First-principles data

formula & space group & system & functional & result \\
\hline
SnGeSe$_4$ & C2/c, No. 15 & isolated sheet, 1 layer & HSE06+D3 & average nearest-neighbor distance 2.578 Å; vertical distance between the top and bottom atoms 3.087 Å; length of lattice vector a 6.389 Å; b lattice parameter 7.409 Å \\
SnHf$_4$Ge & P4/mcc, No. 124 & (101) facet, 4.2 Å film & r2SCAN & average nearest-neighbor distance 2.822 Å; film thickness (nucleus to nucleus) 2.864 Å; minimum nearest-neighbour distance 2.722 Å \\
BiAlSr$_2$O$_6$ & I4/m, No. 87 & (100) facet, 11.1 Å film & HSE06 & average nearest-neighbor distance 2.007 Å; film thickness (nucleus to nucleus) 10.94 Å; minimum nearest-neighbour distance 1.745 Å \\
Ca2SnO4 & Pbam & (100) surface, 8.6 Å film & HSE06 & average nearest-neighbor distance 2.118 Å; film thickness (nucleus to nucleus) 8.063 Å; minimum nearest-neighbour distance 1.968 Å \\
CaIr2SiGe & I4mm & (100) surface, 6.2 Å film & r2SCAN & average nearest-neighbor distance 2.517 Å; film thickness (nucleus to nucleus) 4.555 Å; minimum nearest-neighbour distance 2.308 Å \\
Cs2Tl3Cl5 & C2/m & (100) surface, 6.7 Å film & HSE06 & average nearest-neighbor distance 3.077 Å; film thickness (nucleus to nucleus) 5.655 Å; minimum nearest-neighbour distance 2.897 Å \\
NiCuLaGe$_2$ & P4/nmm, No. 129 & (100) facet, 8.4 Å film & r2SCAN & average nearest-neighbor distance 2.538 Å; film thickness (nucleus to nucleus) 6.591 Å; minimum nearest-neighbour distance 2.354 Å \\
Nb5Te4 & I4/m & (110) surface, 14.5 Å film & r2SCAN & average nearest-neighbor distance 2.787 Å; film thickness (nucleus to nucleus) 12.45 Å; minimum nearest-neighbour distance 2.647 Å \\
RhBr$_3$ & C2/m, No. 12 & isolated sheet, 1 layer & HSE06+D3 & average nearest-neighbor distance 2.476 Å; vertical distance between the top and bottom atoms 2.798 Å; length of lattice vector a 6.307 Å \\
NaO$_2$Cl & C2/c, No. 15 & (010) facet, 12.9 Å film & HSE06 & average nearest-neighbor distance 1.763 Å; film thickness (nucleus to nucleus) 11.16 Å; minimum nearest-neighbour distance 1.555 Å \\
VRu2Ga & Fm-3m & (110) surface, 4.2 Å film & r2SCAN & average nearest-neighbor distance 2.390 Å; film thickness (nucleus to nucleus) 2.632 Å; minimum nearest-neighbour distance 2.315 Å \\
Co8Si & I4/mmm & (110) surface, 15.6 Å film & r2SCAN & average nearest-neighbor distance 2.448 Å; film thickness (nucleus to nucleus) 13.94 Å; minimum nearest-neighbour distance 2.439 Å \\
Y5PdCu4 & P4/mmm & (101) surface, 10.1 Å film & r2SCAN & average nearest-neighbor distance 2.839 Å; film thickness (nucleus to nucleus) 9.054 Å; minimum nearest-neighbour distance 2.569 Å \\
CrSr$_2$BaF$_8$ & P$\bar{1}$, No. 2 & (110) facet, 7.1 Å film & HSE06 & average nearest-neighbor distance 2.227 Å; film thickness (nucleus to nucleus) 6.110 Å; minimum nearest-neighbour distance 1.972 Å \\
Ba$_3$SiO & Pnma, No. 62 & (001) facet, 11.1 Å film & HSE06 & average nearest-neighbor distance 2.783 Å; film thickness (nucleus to nucleus) 10.26 Å; minimum nearest-neighbour distance 2.499 Å \\
AlCo$_3$Hf$_2$ & P6$_3$/mmc, No. 194 & (10$\bar{1}$0) facet, 13.0 Å film & PBEsol & average nearest-neighbor distance 2.484 Å; film thickness (nucleus to nucleus) 11.60 Å; minimum nearest-neighbour distance 2.257 Å \\